Simulation summary

* 3C-SiC (F-43m), Y on Si's site: DD-RSH-CAM (remark: this method missed its lab check on levels) PL band width W(300 K) for electron capture by the 0 state 0.52 eV
* YAG (yttrium aluminium garnet) (Ia3̄d), Zn replacing Al, 24d site, 4-fold O coordination, mean distance 1.77 Å: DD-RSH-CAM (remark: this method missed its lab check on levels) PL band width W(300 K) for electron capture by the 0 state 0.80 eV
* wurtzite AlN (P63mc), Pb on Al's site: HSE (remark: a charge may not be stable; this method missed its lab check on levels) PL band width W(300 K) for hole capture by the 0 state 0.64 eV